formula, space group, case, theory, remark, result
Hg4SeTeS2, "Pmm2, orthorhombic", -, LDA, -, calculated band gap 0.00 eV
Ru2Cu3Al5(110), "C2/m, monoclinic", 7.9 Å film, r2SCAN, doubtful: it includes the strain energy of another functional's geometry, surface energy 1.87 J/m2